{"compound": "triclinic Co16MoO6(TeO4)(TeO6)3(TeO3)3", "space_group": "P1", "method": "r2SCAN+U+rVV10", "rigidity modulus [GPa]": 26, "Young's modulus (Y) [GPa]": 69}